Calculated properties

Q: What does HSE06 (relaxed in HSE06) + transition-state theory with r2SCAN prefactors give for vacant O site in amorphous InGaZnO4 (270 K/ps quench) (168-atom sample no. 8) (remark: a learned potential made the glass; not checked against measurements; corrected for the glass's own relaxation)?
A: The log10 of the defect's diffusivity in cm²/s (at 100 °C, Fermi level at the conduction band minimum, with trapping at charge 0) is -18.3, the log10 of the defect's diffusivity in cm²/s (at 200 °C, Fermi level at the conduction band minimum, with trapping at charge 0) is -14.6, the log10 of the defect's diffusivity in cm²/s (at 300 °C, Fermi level at the conduction band minimum, with trapping at charge 0) is -12.3 and the log10 of the defect's diffusivity in cm²/s (at 400 °C, Fermi level at the conduction band minimum, with trapping at charge 0) is -10.7.

Task: estimate the LAK on r2SCAN geometries result for an O atom (bonded to 1 Ga and 2 Zn; 3.08 Å from the defect) at an O vacancy (charge 0; the missing O was bonded to 4 Zn; nearest metals Zn at 1.6 Å, Zn at 1.7 Å, Zn at 1.8 Å, Zn at 1.8 Å and Ga at 3.5 Å) in amorphous indium gallium zinc oxide with an atomic ratio of In:Ga:Zn = 1:1:4 (remark: such values missed their lab check; a learned potential made the glass).
Answer: quadrupole coupling C_Q of ¹⁷O 5.18 MHz

Q: What does BEEF-vdW on rev-vdW-DF2 geometries give for an ordered monolayer of the thiol C11H24OS (R-SH → RS* + ½ H2, R = 11-hydroxyundecyl) on adsorbate-free Ir(111) surface (remark: not checked against measurements; a thicker slab probably binds a little more strongly; a small difference, which magnifies errors)?
A: The reaction energy per added molecule (on going from 3.93 to 4.49 per nm², negative if favourable) is -1.8 eV and the reaction energy per added molecule (on going from 4.49 to 5.24 per nm², negative if favourable) is -0.2 eV.

Q: What does rev-vdW-DF2 give for the band of the bend of GeH bonded to Ge and two Si (2 modes per cell) at the reacting site after the step Ge2H6(g) → Ge2H5* + H* (at the two atoms of one dimer (bare Ge and bare Ge)) on Si(001)-2×1 with all other surface sites capped by H (2.4 nm² cell) (remark: the product may have lower forms)?
A: The harmonic wavenumber (intensity-weighted mean) is 538 cm-1.

Q: What does HSE06+D3(BJ) give for a Se vacancy with added 2 H near the interface of amorphous Al2O3 on monolayer WSe2 (1.6 Å into the monolayer WSe2 from interface 1) (remark: one site in one model)?
A: The net spin moment (charge state -1) is 1 μB and the largest Hirshfeld spin of one atom, on W (charge state -1) is 0.51 μB.

Q: What does G0W0@ωB97X-D3(BJ)//ωB97X-D3(BJ) give for gaseous FeI(CO) (name: carbonyliodoiron) (remark: not checked against measurements)?
A: The binding energy of occupied level 13 (counted from the highest, with levels of like energy grouped) is 20.0 eV and the binding energy of occupied level 14 (counted from the highest, with levels of like energy grouped) is 35.7 eV.

Q: What does HSE06 hybrid DFT give for W on Hf's site next to interstitial H in monoclinic HfO2 (P21/c) (charge -1, spin 1, about C1 symmetry, nucleus: O with 2 Hf at 2.04 to 2.06 Å and 1 W at 2.18 Å, 2.18 Å from the atom with the most spin)?
A: The principal ¹⁷O hyperfine value (smallest in size) is -0.59 MHz, the principal ¹⁷O hyperfine value (middle in size) is -2.86 MHz, the principal ¹⁷O hyperfine value (largest in size) is -5.89 MHz and the core-polarization part of the isotropic ¹⁷O hyperfine coupling is 0.51 MHz.

Q: What does ωB97X-D3(BJ) give for the TS of the protolysis Ru(OH)F4(g) + H2O(g) → Ru(OH)2F3(g) + HF(g) (doublet path) (remark: spin-contaminated)?
A: The H-F distance (forming bond) is 1.10 Å and the H-F Mayer bond order (forming bond) is 0.57.

Task: estimate the G0W0@ωB97X-D3(BJ)//ωB97X-D3(BJ) result for gaseous SbH(NEtMe)2 (name: bis(ethylmethylamido)hydridoantimony) (remark: not checked against measurements).
Answer: binding energy of occupied level 2 (counted from the highest, with levels of like energy grouped) 8.7 eV, binding energy of occupied level 3 (counted from the highest, with levels of like energy grouped) 9.3 eV, binding energy of occupied level 4 (counted from the highest, with levels of like energy grouped) 11.4 eV, binding energy of occupied level 5 (counted from the highest, with levels of like energy grouped) 11.6 eV, binding energy of occupied level 6 (counted from the highest, with levels of like energy grouped) 12.4 eV and binding energy of occupied level 7 (counted from the highest, with levels of like energy grouped) 13.0 eV

Q: What does r2SCAN meta-GGA give for an O atom (bonded to 2 In and 1 Ga at 1.85 to 2.16 Å) in amorphous indium gallium zinc oxide with an atomic ratio of In:Ga:Zn = 2:1:2 (defect-free, quenched sample 6) (remark: such values missed their lab check; a learned potential made the glass)?
A: The quadrupole coupling C_Q of ¹⁷O is 4.56 MHz and the field-gradient asymmetry η is 0.48.

Task: estimate the r2SCAN+rVV10 result for a 3-atom Sn cluster on the clean TiSi2 (C54) (001) surface (lowest heaped or upright form) (remark: the thin slab distorts; the surface is metastable, as it has a lower form).
Answer: shortest Sn-Sn distance within the cluster 2.86 Å, shortest distance to a surface Si atom 2.82 Å, net Bader charge on the cluster -0.27 e, net Hirshfeld spin moment on the cluster 0.4 μB and adhesion energy against the free cluster frozen in this shape (positive if bound) 3.84 eV

Task: estimate the DFT (PBEsol) result for 3 Fe atoms clustered on an α-cristobalite SiO2(101) surface having 4.9 single surface hydroxyls (one OH per Si) per nm² (lowest form found, unreacted with the surface) (remark: the same calculation in r2SCAN+rVV10 missed its lab check; may include a change of the surface itself; rests on an intact structure that is metastable against reacting with the surface).
Answer: energy to detach one atom as an isolated adatom 2.39 eV

Q: What does DFT (PBEsol) give for substitutional Ta on the Si site at the Si-terminated CoSi2(111)/β-Si3N4(0001) coincidence interface (one solute atom per 0.49 nm², matched at 4:1 surface cells, rotated by 0°, Si3N4 strained by -1.2% and -1.2%) (remark: the same calculation in r2SCAN missed its lab check; an idealized interface, with no sites tried inside the Si3N4; depends on the coverage, as the cell is narrow; the fracture surfaces are metastable)?
A: The Rice-Wang change in the work of separation per solute atom (negative if embrittling) (solute on the CoSi2 fracture surface) is -0.31 eV.

Task: estimate the detailed balance with unit sticking on optB88-vdW//rev-vdW-DF2 result for Ti(CH3)Cl3 adsorbed on the Si/Ti-terminated Ti5Si3(0001) surface (remark: the same calculation in rev-vdW-DF2 missed its lab check on binding energies; the program warned about an electronic state; some starts fell apart, so it may be short-lived).
Answer: log10 of the desorption rate constant in s⁻¹ (200 °C) -10.8, log10 of the desorption rate constant in s⁻¹ (300 °C) -5.8 and log10 of the desorption rate constant in s⁻¹ (400 °C) -2.3

Q: What does r2SCAN meta-GGA give for an O atom (bonded to 3 Ga at 1.79 to 1.93 Å) in Ga2O3 with an amorphous structure (defect-free, quenched sample 7) (remark: such values missed their lab check; a learned potential made the glass; the sign means little, as η is near 1)?
A: The quadrupole coupling C_Q of ¹⁷O is -4.60 MHz and the field-gradient asymmetry η is 0.96.

Task: estimate the BEEF-vdW on rev-vdW-DF2 geometries result for an ordered monolayer of the amine C18H39N (R-NH2 → RNH2*, R = octadecyl) on adsorbate-free Ag(111) surface (3.97 molecules per nm², 2 per cell) (remark: this kind of calculation missed its lab check; such changes were mostly too negative; not every molecule is bonded to the surface).
Answer: change in work function on coating -1.48 eV

Task: estimate the HSE06 ΔSCF on r2SCAN geometries result for a Ga atom (neighbours O at 1.83, 1.83, 1.84 and 1.85 Å; nearest metal Ga at 3.03 Å; 2.19 Å from the defect) at an O vacancy (charge +2; the missing O was bonded to 3 Ga; nearest metals Ga at 2.0 Å, Ga at 2.2 Å, Ga at 2.2 Å, Ga at 3.1 Å and Ga at 3.6 Å) in Ga-Zn-O in the amorphous phase (Ga:Zn at. ratio 5:1) (remark: not checked against measurements; a learned potential made the glass; without the cell's charged background, about 0.2 eV higher per unit of positive charge).
Answer: core-level Ga 2p binding-energy shift (relative to its element's mean in the defect-free film) 0.59 eV

Q: What does LAK on r2SCAN geometries give for a Zn atom (neighbours O at 1.90, 1.93 and 1.99 Å; H at 1.71 Å; nearest metal Zn at 2.90 Å; 1.71 Å from the defect) at an O vacancy holding one H (charge 0; as H on metal; the missing O was bonded to 1 Ga and 2 Zn; nearest metals Zn at 1.7 Å, Ga at 1.9 Å, Zn at 2.3 Å, Zn at 3.2 Å and Zn at 3.4 Å) in amorphous Ga-Zn oxide (Ga:Zn = 1:2) (remark: a learned potential made the glass; it may ionize in a larger cell; this form is never the stable one in HSE06)?
A: The net s spin on the atom (in its PAW sphere) is 0.010 electrons, the net p spin on the atom (in its PAW sphere) is 0.015 electrons and the net d spin on the atom (in its PAW sphere) is 0.008 electrons.

Task: estimate the r2SCAN on r2SCAN+rVV10 geometries result for the reaction Ge-S + H2S → Ge-SH + H-S of one molecule with one Ge-S bond in amorphous-phase GeS2 (mean over 3 typical bonds) (remark: the same calculation in r2SCAN+rVV10 missed its lab check on reaction energies; a learned potential made the glass).
Answer: reaction energy (from the free gas and the empty glass, negative if favourable) 0.65 eV

Task: estimate the HSE06 on r2SCAN geometries result for an O atom (neighbours Ga at 1.86 Å (which has 3 O), Ga at 1.90 Å (4 O), In at 2.48 Å (5 O); 3.23 Å from the defect) at an O vacancy holding one H (charge 0; as H on metal; the missing O was bonded to 1 In, 2 Ga and 1 Zn; nearest metals Ga at 1.9 Å, Zn at 2.1 Å, Ga at 2.5 Å, In at 2.7 Å and Ga at 3.3 Å) in amorphous indium gallium zinc oxide with an atomic ratio of In:Ga:Zn = 2:3:1 (remark: not checked against measurements; a learned potential made the glass; it may ionize in a larger cell; this form is never the stable one in HSE06).
Answer: isotropic ¹⁷O hyperfine coupling -107 MHz, principal ¹⁷O hyperfine value (smallest in size) -93.0 MHz, principal ¹⁷O hyperfine value (middle in size) -93.0 MHz and principal ¹⁷O hyperfine value (largest in size) -134 MHz

Task: estimate the harmonic transition-state theory on RPBE//rev-vdW-DF2 result for the reaction AlH(CH3)2* → Al(CH3)2* + H* on Al-terminated Al3Ti(110) precovered with 17.1 Al per nm² (1.4 nm² cell).
Answer: log10 of the forward rate constant in s⁻¹ (200 °C) 7.2, log10 of the forward rate constant in s⁻¹ (300 °C) 8.1, log10 of the forward rate constant in s⁻¹ (400 °C) 8.8, log10 of the backward rate constant in s⁻¹ (300 °C, per site at unit coverages) 10.7 and log10 of the reaction probability per collision from the gas (300 °C) -3.9

Q: What does r2SCAN on HSE06 geometries give for Bi at the Zn position in wurtzite ZnO (#186) (charge +2, spin 1/2, about C3v symmetry, nucleus: O with 4 Zn at 1.98 to 2.07 Å, 3.16 Å from the atom with the most spin)?
A: The quadrupole coupling eQVzz/h of ¹⁷O is 0.18 MHz and the net spin on the atom (in its Voronoi cell) is 0.015 electrons.

Q: What does optB88-vdW//rev-vdW-DF2 give for the decomposition of Si3H8* to SiH3SiH2* + SiH3* on Cp-covered Ni/Si-terminated NiSi(111) at 1.9 Cp/nm² (1.54 nm² cell) (remark: the same calculation in rev-vdW-DF2 missed its lab check on clean surfaces' barriers)?
A: The activation barrier from the adsorbed reactant is 0.98 eV, the reverse activation barrier from the separately adsorbed products is 2.52 eV and the energy of the transition state relative to the gas-phase reactant is 0.19 eV.

Task: estimate the r2SCAN meta-GGA result for a Ga atom (bonded to 5 O; 2.90 Å from the defect) at an O vacancy (charge +2; the missing O was bonded to 2 In and 1 Ga; nearest metals Ga at 2.0 Å, In at 2.3 Å, In at 2.6 Å, Ga at 2.9 Å and Ga at 3.7 Å) in In-Ga-O in the amorphous phase (In:Ga at. ratio 2:1) (remark: such values missed their lab check; a learned potential made the glass).
Answer: quadrupole coupling C_Q of ⁷¹Ga 10.5 MHz and field-gradient asymmetry η 0.87